DFT results

formula & space group & system & method & remark & result \\
\hline
aqueous cleavage of the Si-O bond of SiF2-O in the ring SiF2O(SiH2O)3 (a cluster model of SiO2) by HF2⁻ & - & plus 3 explicit H2O, etchant conc. 1 M, proceeding associatively & ωB97M-V/C-PCM//B3LYP-D4 & this method missed its lab check & G$_{rel}$ of the reactant complex (RC) at 25 °C, with the infinitely separated reactants set to zero 20.6 kJ/mol; activation free energy from the separated reactants to the first transition state (Si–F bond formation) at 25 °C 26.3 kJ/mol; G(first intermediate, adduct) − G(separated reactants) at 25 °C -7.3 kJ/mol; relative free energy ΔG of transition state 2 (Si–F bond making accompanied by 2 H transfers) at 25 °C with the separated reactants taken as zero 22.2 kJ/mol; G$_{rel}$ of intermediate 2 (adduct, 25 °C, reference: reactants at infinite separation) 3.8 kJ/mol; Gibbs free energy of the third intermediate (adduct) relative to the separated reactants at 25 °C -7.6 kJ/mol \\
product adduct of MoH(O)F$_{3}$ and SiF(NH$_{2}$)$_{3}$ resulting from the gas-phase reaction between MoOF$_{4}$ and SiH(NH$_{2}$)$_{3}$ & - & singlet; second reactant: a molecular model of a hydride on nitride; surface modeled: silicon nitride & PBE0-D3(BJ)//ωB97X-D3(BJ) & not checked against measurements & ΔH(298 K) relative to separated reactants -119.6 kJ/mol \\
gaseous TaF2(NH2) & - & name: amidodifluorotantalum & PBE0-D3(BJ)//ωB97X-D3(BJ) & - & singlet–triplet splitting ΔE$_{ST}$ (triplet minus singlet, no ZPE) 0.13 eV \\
O/Cu(110) with 2.8 O atoms nm⁻² adsorbed on the originally clean surface & - & reaction 1/2 O2(g) → O(surface), simulation cell with a 0.72 nm² cross-section parallel to the surface & rev-vdW-DF2//r2SCAN+rVV10 & r2SCAN+rVV10 missed its lab check; a rebuilt layer, which a real surface needn't reach & avg. reaction energy, zero to current coverage -1.82 eV; average reaction energy from 1.4 per nm² to this coverage -1.99 eV \\
amorphous In-Ga-Zn oxide (In:Ga:Zn = 5:1:6) & - & In atom (bonded to 6 O at 2.10 to 2.25 Å), defect-free, quenched sample 2 & r²SCAN & such values missed their lab check, which had only other elements; a learned potential made the glass & quadrupole coupling constant C_Q of ¹¹⁵In 154 MHz; quadrupolar asymmetry 0.83 \\
gaseous OCH2CF3⁺ & - & singlet, rearranged, cation of: 2,2,2-trifluoroethoxyl radical & ωB97X-D3(BJ) & - & ZPE 1.252 eV; harmonic wavenumber of the lowest-frequency vibration 60 cm-1; highest harmonic frequency ω$_{max}$ 3239 cm-1 \\
H$_{2}$* on Mo(321) & - & - & optB88-vdW//rev-vdW-DF2 & the same calculation in rev-vdW-DF2 missed its lab check on binding energies & adsorption free energy in the harmonic approximation at 200 °C and 10 Pa 0.55 eV; adsorption free energy in the harmonic approximation at 300 °C and 10 Pa 0.75 eV; adsorption free energy in the harmonic approximation at 400 °C and 10 Pa 0.95 eV \\
P-substituted 2H-MoSe$_{2}$ (P63/mmc, 2.08% of Se replaced, N_P = 6.7×10²⁰ cm⁻³) & - & non-SOC calculation, bulk layered phase, ordered array of charge-neutral dopants, undoped lattice constants from r2SCAN+rVV10 & TASK on r2SCAN+rVV10 geometries & not checked against measurements & depth of E$_{F}$ below the valence-band edge for rigid undoped-host bands with the same hole count 0.305 eV; rigid-band density of states at the Fermi level of the undoped host at the same hole concentration 3.7e+21 per eV per cm³ \\
CH$_{3}$CHO* → CH$_{3}$CO* + H* on Al/Rh-terminated RhAl(110) & - & - & r2SCAN+rVV10//rev-vdW-DF2 & not checked against measurements & reaction energy at infinite separation of the adsorbed species -0.54 eV \\
hydroxylated α-Al$_{2}$O$_{3}$(0001) surface with 15.3 bridging OH groups per nm² & - & intact adsorbed NbF5, surface coverage 0.73 nm⁻² & r2SCAN on r2SCAN+rVV10 geometries & a bond of the surface opens & E$_{vac}$(with adsorbate) − E$_{vac}$(without adsorbate) 1.10 eV \\
GaF3(01-12) at its fivefold site & - & reaction Ga(py)2* + 3 F* → Ga vacancy + GaF3(py)2(g) (py = pyridine) at a top Ga atom (originally bonded to 5 F), 2.01 nm² cell & RPBE//r2SCAN+rVV10 & not checked against measurements; a state may be metastable & desorption energy (E$_{des}$) of the etch product 0.90 eV \\
Cl substituting for Co at the CoAl(110)/Si-terminated 3C-SiC(111) coincidence interface & - & A = 0.90 nm² per solute, coincidence lattice of 8:11 surface meshes, azimuthal rotation 12.4°, SiC strained by 3.1% and -3.3% & PBEsol & the same calculation in r2SCAN missed its lab check; an idealized interface, with no sites tried inside the SiC; the host has moments that may be an artifact; the interface was relaxed in a higher electronic state & ΔW$_{sep}$ per solute atom (Rice-Wang), solute on the CoAl fracture surface, negative for embrittlement -2.86 eV \\
aqueous conversion of [Cd(C2H6O7P2)(H2O)4] (octahedral, singlet, ligand bound by 2 phosphoryl O, protonated at alcohol O and phosphoryl O ×2) to [Cd(C2H6O7P2)(H2O)5] (octahedral, singlet, ligand bound by 1 phosphoryl O, protonated at alcohol O and phosphoryl O ×2) & - & balanced by liquid water; ligand, in any protonation state: 1-hydroxyethane-1,1-diphosphonate & LC-ωPBE-D3(BJ)/SMD//B3LYP-D4 with no outer waters & not checked against measurements & ΔG⦵ at 25 °C 15.8 kJ/mol \\
N replacing O in the TiN(111)/m-HfO$_{2}$(001)/TiN(111) MIM stack & - & interface 1, 1.1 Å from the electrode's outermost plane, site bonded to 2 Hf and 1 Ti, 6.3×10¹³ /cm² & HSE06 & one site in one model; the defect moves or rebonds away from this site; far spins add noise; not checked against measurements & E$_{f}$(E$_{F}$,electrode) relative to molecular N$_{2}$ and molecular O$_{2}$ 2.70 eV \\
hydroxylated monoclinic HfO2(-111), with 2.3 terminal OH and 2.3 bridging OH per nm² & - & reaction SiMe3(NMe2) → SiMe3* + NMe2* (with further changes of bonds; SiMe3(NMe2) = (dimethylamino)trimethylsilane), 1.31 nm² cell, gas at 10 Pa & transition-state theory on ωB97M-V//r2SCAN+rVV10 & r2SCAN+rVV10 missed its lab check on sticking probabilities; a lower path may exist; other bonds change too; with estimated vibrations & log10 of the net rate per site in s⁻¹ at 150 °C, ignoring competing reactions -3.3; log10 of the net rate per site in s⁻¹ at 250 °C, ignoring competing reactions -3.3; log10 of the net rate per site in s⁻¹ at 350 °C, ignoring competing reactions -3.2; log10 of the net rate per site in s⁻¹ at 450 °C, ignoring competing reactions -3.2 \\
zinc-blende InP & F-43m & Hf on In's site & r2SCAN+rVV10 & - & d$_{NN}$(Hf–P) at q = +1 2.52 angstrom; off-centre displacement of the Hf atom at charge +1 0.07 angstrom \\
gaseous InMe2(SiMe3) & - & name: dimethyl(trimethylsilyl)indium & ωB97X-D3(BJ) & - & Hirshfeld charge on In 0.47 e; sum of Hirshfeld atomic charges within each CH3 ligand -0.21 e; Hirshfeld charge on the trimethylsilyl ligand -0.05 e \\
the aqueous reaction HF + P(O)(OH)2(OP(O)(OH)2) → P(O)F(OH)2 + H3PO4 & - & undissociated molecules at 1 mol/L in pure water, no explicit solvent & PBE0-D3(BJ)/SMD//B3LYP-D4 & checked against only a few measurements; the continuum hydrates HF too weakly & reaction Gibbs energy Δ$_{r}$G at 25 °C -32.7 kJ/mol \\
NH$_{3}$(a) → NH$_{2}$(a) + H(a) on the Rh(211) facet & - & - & rev-vdW-DF2 & - & length of the breaking N-H bond in the transition state 1.43 angstrom; imaginary frequency of the transition state (magnitude, rigid slab) 1101 cm-1; Bader charge on the adsorbate in the transition state (net) -0.04 e; ZPE(TS) − ZPE(reactant state) -0.16 eV \\
the gas-phase reaction Si(CH3)3(OC(CH3)(CHC(CH3)(O))) → Si(CH3)(OC(CH3)(CHC(CH3)(O))) + C2H6 & - & - & CCSD(T)//PBE0-D3(BJ) & not checked against measurements & 298 K enthalpy of reaction 144.2 kJ/mol \\
diamond cubic Si & Fd-3m & C on Si's site next to Pt on Si's site, charge -1, spin 1/2, about Cs symmetry, nucleus: Si with 4 Si at 2.35 to 2.37 Å, 5.96 Å from the atom with the most spin, mean of 2 alike & DD-PBE0 on HSE06 geometries & - & atomic spin population (Voronoi partitioning) 0.019 electrons \\
glassy TiO$_{2}$ & - & reaction Ti-O + NH3 → Ti-NH2 + H-O of one molecule with one Ti-O bond, state: pre-reaction complex, site: one bond selected for low TS energy, length: 1.78 Å, attacked Ti neighbours: 5 O, leaving O neighbours: 2 Ti, bond angle at leaving O: 131° & r2SCAN+rVV10 & a learned potential made the glass & partial charge of the attacked titanium from Bader analysis 2.31 e; Bader charge on the leaving O atom -1.05 e; Bader charge on the N atom of the molecule -1.30 e; partial charge (Bader) on the transferred H 0.46 e \\
BH$_{3}$ adsorbed on the Ru(0001) surface precovered with 11.8 × 10^14 F atoms/cm² & - & 1.02 nm² of surface per periodic cell & r2SCAN+rVV10//rev-vdW-DF2 & the same calculation in rev-vdW-DF2 missed its lab check on clean surfaces & adsorption energy, with more negative values meaning stronger binding -1.54 eV; coverage-induced change in adsorption energy from the clean surface (positive if weaker) 1.80 eV \\
CHNH$_{2}$(a) → CHNH(a) + H(a) on the Ir(111) facet & - & - & rev-vdW-DF2 & not checked against measurements & reaction energy at infinite separation of the adsorbed species 0.12 eV \\